First-principles data

HSE06 gives H at an interstitial site near the interface between (001)-oriented bixbyite In2O3 and an amorphous Al2O3 overlayer (2.1 Å into the bixbyite In2O3 from interface 1, bonded to 1 O at charge +1, bonded to 1 In at charge -1) (remark: one site in one model; one charge is only metastable; its depth differs with its charge; this method missed its lab check) an E_V-referenced ε(+1/0) of bixbyite In2O3 of 5.43 eV, a transition level below conduction band of bixbyite In2O3 (+1/0) of -2.83 eV, a (+1/0) charge transition level above the a-Al2O3 VBM of 5.59 eV and an E_c − E(+1/0), amorphous Al2O3 of -0.15 eV.